DFT results

Calculations on Mn<sub>3</sub>IrCu<sub>8</sub>Te<sub>2</sub> (space group R-3m) with r²SCAN (remark: the magnetic order is undecided) yield a magnetic moment of 0.3 μB/atom. Calculations on Y2ScZrO5N (space group P1) with AFQMC on cohesion (against r2SCAN) yield an AFQMC correction to E<sub>coh</sub> of 0.07 eV/atom. Calculations on Fe3RhAl4 (space group I4/mmm) with r²SCAN yield a largest local moment of 2.37 μ_B, a net magnetization of 0.34 T, a magnitude of the spin polarisation of the Fermi-level density of states of 18 % and an energy of the lowest non-ferromagnetic order relative to the ferromagnetic state of -114 meV per magnetic atom. Calculations on Li<sub>2</sub>Ba<sub>4</sub>ScOsO<sub>6</sub>F<sub>6</sub> (space group I4/mmm) with HSE06 yield a computed direct gap E<sub>g</sub>^dir of 2.74 eV. Calculations on PdRu<sub>2</sub>O<sub>4</sub> (space group P-1) with r²SCAN yield an E<sub>f</sub> of -0.7 eV/atom. Calculations on NiMoN<sub>2</sub> (space group P6<sub>3</sub>/mmc) with r²SCAN yield an E<sub>f</sub> of -0.3 eV/atom. With AFQMC on cohesion (with the RPA's size correction), we obtain for orthorhombic BeSiN2 (space group Pna21) an AFQMC atomization energy per atom of 5.92 eV/atom and a fraction of the cohesive energy due to electron correlation of 33 %. Calculations on La<sub>2</sub>Ti<sub>2</sub>O<sub>7</sub> (space group Cmc2<sub>1</sub>) with the RPA on formation and cohesion (on r2SCAN's orbitals) (remark: from hcp Ti) yield a ΔE<sub>f</sub>^RPA of -3.53 eV/atom.